CaScInO$_4$ (Cmc2$_1$) by SevenNet-0 (machine-learned potential) -> energy of mixing from CaSc2O4 and CaIn2O4 in the Cmcm structure 10.6 meV/atom
Ca2ScIn3O8 (Cm) by PBEsol -> energy of mixing from CaSc2O4 and CaIn2O4 in the Cmcm structure 10.6 meV/atom
Ca$_2$Sc$_3$InO$_8$ (Cm) by PBEsol -> energy of mixing from CaSc2O4 and CaIn2O4 in the Cmcm structure 10.14 meV/atom